When AgLu2Zr2 [I4/mmm] is calculated with r²SCAN, the D(E) averaged from about 0.2 eV below to about 0.2 eV above EF is 1.223 states/eV per atom.